Crystal, Symmetry, Case, Functional, Dilatation ΔV/V [%]
Ni11Hf9, I4/m, pressurized to 4 GPa, r2SCAN, -2.313
C40 Al2W, -, pressurized to 2 GPa, r2SCAN, -1.140